Within vdW-DF-cx, TlSeO2F (space group P2_1/m) is found to have a formation enthalpy of -1.13 eV per atom. CaI2 (space group P-3m1) was studied in a fit to the RPA's screening (on r2SCAN's bands), where its screening parameter μ equals 1.17 Å⁻¹. WS2 containing 10^20.7 Nb atoms/cm³, grown at 900 °C and anion richness 1 (0 = anion-poor, 1 = anion-rich) was studied in VASP (PBEsol with hybrid band edges) (remark: an upper limit), where its log₁₀(compensating charge density/cm⁻³) equals 12. Within r²SCAN, HfO2: monoclinic HfO2 with 1 F and 2 H added, and 1 O removed, in charge state +1, structure 4009b1 is found to have an E − E_start of -0.45 eV. Within r2SCAN+rVV10, NaLaSiSe4 (space group Ama2) is found to have a volume of 25.9 Å^3/atom. Within r2SCAN+rVV10, ThI2F2 (space group R-3m) is found to have a density ρ of 5.91 g/cc, an energy relative to competing phases of 70 meV atom⁻¹ and a cohesion energy of 5.06 eV per atom. The (111) face of full-Heusler LiIrGa2 was studied in PBE, where its WF equals 3.52 eV. Within r²SCAN, NaBaH3 (space group Imma) is found to have a volume of 15.9 Å^3/atom. Within HSE06, BaU2O7 (space group I4/mmm) is found to have a calculated E_gap of 3.20 eV. tetragonal scheelite BiVO4 (space group I4_1/a) was studied in HSE06, where its calculated direct gap Eg^dir equals 3.33 eV. Be4SbTe2I (space group I-42m) was studied in r2SCAN+rVV10, where its formation enthalpy equals -0.24 eV per atom. Within r²SCAN, Lu5Pt2Sb (space group I4/mcm) is found to have a net spin moment of 0.00 μ_B/atom.